Cu1 Ge4 P2 Pd1 S2 Zr4 (P-4m2, #115)
functional: r2SCAN
shear modulus: 84 GPa
Young's modulus: 209 GPa

LiFe3Rh4 (Im-3m)
functional: r2SCAN
density: 9.29 g/cm³
energy above competing phases: 23 meV/atom
cohesive energy: 4.91 eV/atom
states at Fermi level: 0.26 per eV per atom

LuNi4Sn (F-43m), (211) surface, no spin
functional: r2SCAN
surface energy: 1.76 J/m²

K1 Sb8 Ti6 (P6/mmm, #191)
functional: r2SCAN
formation energy: -0.50 eV per atom

As2 Be1 Si1 (Pca2_1, #29)
functional: r2SCAN+rVV10
magnetic moment: 0.00 μB per atom

La8 N1 O31 Ru1 Ta7 (P1, #1)
functional: r2SCAN
volume: 13.7 Å³ per atom

(001)-oriented Cu2 O4 Sr1 surface (I4_1/a, #88), sites: 1
functional: RPA, on RPBE's structures
remark: relaxed again to a volume 8% larger than its try's
adsorption energy of OH in the RPA: 1.39 eV

(310)-oriented Nb1 O3 Ra1 surface (Pm-3m, #221)
functional: r2SCAN+rVV10
work function: 2.48 eV